With r²SCAN+D3(BJ), we obtain for PtSn4 in Ccce (+0.75% shear strain between [010] and [001]) a mean density of states in a window of roughly ±0.2 eV centred on EF of 0.276 states/eV per atom, an energy difference ΔE with respect to the unstrained lattice of 0.126 meV atom⁻¹ and a τ_shear of 0.208 GPa.
Calculations on VRuGa in P63/mmc with HSE06 hybrid DFT yield a bulk modulus of 224 GPa.